{"formula": "rhombohedral Li4BaP2", "sg": "R-3m", "xc": "HSE", "calculated band gap [eV]": 1.4}
{"formula": "orthorhombic SiC", "sg": "Imm2", "case": "at 8 GPa", "xc": "GGA-PBEsol", "remark": "doubtful: the gap is so narrow that the bands may be crossed or inverted", "calculated smallest direct gap [eV]": 1.481, "experimental value": "SiC (3C, F-43m) at ambient pressure: smallest direct gap 5.8 eV (X5v-X1c critical point transition, assigned with band calculation, reflectivity)"}